First-principles data

Within PBE, Cd₂ZnS₂Se in Imm2 (-2.4% biaxial strain in (010), no Poisson relaxation) is found to have a mean distance to the closest neighbouring atom of 2.457 Å, a shortest Se–neighbor distance in the first coordination shell of 2.456 Å and a maximum distance from Se to its first-shell neighbors of 2.616 Å.
Sr2ZrGeO6 in Fm-3m (on the lattice of Sr2ZrSnO6) was studied in PBEsol, where its mean distance to the closest neighbouring atom equals 2.168 Å and its average nearest-neighbor distance at the 6-coordinate Ge site equals 1.967 Å.
Within PBEsol, gamma-CuBr in F-43m (+2% uniaxial strain along [111], other dimensions held) is found to have a mean distance to the closest neighbouring atom of 2.431 Å, a shortest Br–neighbor distance in the first coordination shell of 2.431 Å and a maximum distance from Br to its first-shell neighbors of 2.435 Å.
Tl₃ClBr₂ in P-6m2 ([0001], [1-100] shear strain component = +1.12%) was studied in PBEsol, where its mean distance to the closest neighbouring atom equals 3.203 Å, its shortest Cl–neighbor distance in the first coordination shell equals 3.151 Å and its maximum distance from Cl to its first-shell neighbors equals 3.187 Å.
Within PBE, NbW6 in Fmmm (+1% uniaxial strain along [001], other dimensions held) is found to have a mean distance to the closest neighbouring atom of 2.766 Å, a shortest W–neighbor distance in the first coordination shell of 2.763 Å and a maximum distance from W to its first-shell neighbors of 3.268 Å.
B2 TiCo (uniaxially strained by -2.25% along [111], zero transverse strain) was studied in PBE, where its mean distance to the closest neighbouring atom equals 2.515 Å, its shortest Ti–neighbor distance in the first coordination shell equals 2.515 Å and its maximum distance from Ti to its first-shell neighbors equals 2.566 Å.
SnZnSe₂ in P4mm (lattice fixed to that of SnZnS₂) was studied in rev-vdW-DF2, where its mean distance to the closest neighbouring atom equals 2.565 Å and its average nearest-neighbor distance at the 2-coordinate Se site equals 2.457 Å.
Within PBEsol, YPtBi in F-43m (uniaxially strained by +1.6% along [001], zero transverse strain) is found to have a mean distance to the closest neighbouring atom of 2.894 Å, a shortest Pt–neighbor distance in the first coordination shell of 2.894 Å and a maximum distance from Pt to its first-shell neighbors of 2.894 Å.
Within PBE, CdZnO₂ in P3m1 (+2.25% biaxial strain in (0001), no Poisson relaxation) is found to have a mean distance to the closest neighbouring atom of 2.071 Å, a shortest Zn–neighbor distance in the first coordination shell of 1.989 Å and a maximum distance from Zn to its first-shell neighbors of 2.105 Å.
Within PBEsol, a nanosheet of FeGa₂S₄ (both in-plane lattice constants changed by +2.25%) is found to have a mean distance to the closest neighbouring atom of 2.300 Å, a separation of the outermost nuclei along the surface normal of 8.977 Å, a shortest S–neighbor distance in the first coordination shell of 2.231 Å and a maximum distance from S to its first-shell neighbors of 2.460 Å.
A nanosheet of Ti₂STe₂Se (both in-plane lattice constants changed by +1%) was studied in LDA, where its mean distance to the closest neighbouring atom equals 2.533 Å, its separation of the outermost nuclei along the surface normal equals 3.663 Å, its shortest Ti–neighbor distance in the first coordination shell equals 2.392 Å and its maximum distance from Ti to its first-shell neighbors equals 2.749 Å.
Within r2SCAN, Ti₂GeSiO₈ in C2/m (lattice fixed to that of Sn₂GeSiO₈) is found to have a mean distance to the closest neighbouring atom of 1.890 Å and an average nearest-neighbor distance at the 6-coordinate Ti site of 1.999 Å.
Ta₃Mo₃ZnGe in R3 (uniaxially strained by +2.4% along [0001], zero transverse strain) was studied in PBE, where its mean distance to the closest neighbouring atom equals 2.603 Å, its shortest Mo–neighbor distance in the first coordination shell equals 2.528 Å and its maximum distance from Mo to its first-shell neighbors equals 3.164 Å.
Within PBE, BiNbO₄ in Cmmm (lattice fixed to that of BiVO₄) is found to have a mean distance to the closest neighbouring atom of 2.002 Å and an average nearest-neighbor distance at the 6-coordinate Nb site of 1.982 Å.
Within r2SCAN, RbBr in Fm-3m (lattice fixed to that of KBr) is found to have a mean distance to the closest neighbouring atom of 3.304 Å and an average nearest-neighbor distance at the 6-coordinate Rb site of 3.304 Å.
MoSeS in P-6m2 (+1.5% biaxial strain in (0001), no Poisson relaxation) was studied in PBE+D3(BJ), where its mean distance to the closest neighbouring atom equals 2.465 Å, its shortest Se–neighbor distance in the first coordination shell equals 2.525 Å and its maximum distance from Se to its first-shell neighbors equals 2.533 Å.
HfZr₃O₈ in C2/m (uniaxially strained by -4.5% along [010], zero transverse strain) was studied in PBEsol, where its mean distance to the closest neighbouring atom equals 2.048 Å, its shortest O–neighbor distance in the first coordination shell equals 2.039 Å and its maximum distance from O to its first-shell neighbors equals 2.077 Å.
VSbCl in P3m1 (lattice fixed to that of TaSbCl) was studied in PBE+D3(BJ), where its mean distance to the closest neighbouring atom equals 2.513 Å and its average nearest-neighbor distance at the 3-coordinate V site equals 2.368 Å.
Within r2SCAN, nichromite (NiCr₂O₄) (+4.5% biaxial strain in (001), no Poisson relaxation) is found to have a mean distance to the closest neighbouring atom of 2.025 Å, a shortest Ni–neighbor distance in the first coordination shell of 2.040 Å and a maximum distance from Ni to its first-shell neighbors of 2.040 Å.
Within PBE, BaSrTi₂O₆ in Imm2 (+3.6% biaxial strain in (010), no Poisson relaxation) is found to have a mean distance to the closest neighbouring atom of 2.042 Å, a shortest Ba–neighbor distance in the first coordination shell of 2.771 Å and a maximum distance from Ba to its first-shell neighbors of 3.167 Å.
Within PBEsol, a nanosheet of InCr₃O₄Cl₄ (both in-plane lattice constants changed by -1.5%) is found to have a mean distance to the closest neighbouring atom of 2.094 Å, a separation of the outermost nuclei along the surface normal of 5.269 Å, a shortest Cr–neighbor distance in the first coordination shell of 1.933 Å and a maximum distance from Cr to its first-shell neighbors of 2.035 Å.
wurtzite GaP (+1.5% biaxial strain in (0001), no Poisson relaxation) was studied in PBE, where its mean distance to the closest neighbouring atom equals 2.403 Å, its shortest Ga–neighbor distance in the first coordination shell equals 2.403 Å and its maximum distance from Ga to its first-shell neighbors equals 2.408 Å.
Within PBE, CsPbI₃ in Pm-3m (lattice fixed to that of CsPbBr₃) is found to have a mean distance to the closest neighbouring atom of 3.246 Å and an average nearest-neighbor distance at the 2-coordinate I site of 2.997 Å.
YSc2InN4 in P2/m (+2.25% biaxial strain in the (001) plane, other dimensions held) was studied in PBEsol, where its mean distance to the closest neighbouring atom equals 2.303 Å, its shortest N–neighbor distance in the first coordination shell equals 2.261 Å and its maximum distance from N to its first-shell neighbors equals 2.432 Å.
Within PBEsol, Fe₂PtPd in P4/mmm (-3% biaxial strain in (100), no Poisson relaxation) is found to have a mean distance to the closest neighbouring atom of 2.568 Å, a shortest Pt–neighbor distance in the first coordination shell of 2.568 Å and a maximum distance from Pt to its first-shell neighbors of 2.642 Å.
Hf4Ti3N7 in C2/m (+2% uniaxial strain along [010], other dimensions held) was studied in r2SCAN, where its mean distance to the closest neighbouring atom equals 2.172 Å, its shortest Ti–neighbor distance in the first coordination shell equals 2.159 Å and its maximum distance from Ti to its first-shell neighbors equals 2.283 Å.
Within PBE, Mo₆IrAu in Pm-3 (+3% biaxial strain in (110), no Poisson relaxation) is found to have a mean distance to the closest neighbouring atom of 2.562 Å and a maximum distance from Au to its first-shell neighbors of 2.901 Å.
Pb₂ZrTiO₆ in Imm2 ([001], [010] shear strain component = +2.25%) was studied in r2SCAN, where its mean distance to the closest neighbouring atom equals 2.049 Å, its shortest O–neighbor distance in the first coordination shell equals 1.885 Å and its maximum distance from O to its first-shell neighbors equals 2.150 Å.
ScTlSe₂ in R-3m (lattice fixed to that of ErTlSe₂) was studied in PBEsol, where its mean distance to the closest neighbouring atom equals 2.908 Å and its average nearest-neighbor distance at the 6-coordinate Sc site equals 2.778 Å.
Within PBE, AuBi₂ in Fm-3m (lattice fixed to that of AuIn₂) is found to have a mean distance to the closest neighbouring atom of 2.898 Å and an average nearest-neighbor distance at the 4-coordinate Bi site of 2.898 Å.
Within PBEsol, stannite Cu₂ZnSnSe₄ (+1.6% biaxial strain in (001), no Poisson relaxation) is found to have a mean distance to the closest neighbouring atom of 2.448 Å, a shortest Zn–neighbor distance in the first coordination shell of 2.489 Å and a maximum distance from Zn to its first-shell neighbors of 2.489 Å.
Within LDA, YZn₃PAs₂ in P-6m2 (+2.25% biaxial strain in (11-20), no Poisson relaxation) is found to have a mean distance to the closest neighbouring atom of 2.404 Å, a shortest Zn–neighbor distance in the first coordination shell of 2.306 Å and a maximum distance from Zn to its first-shell neighbors of 2.635 Å.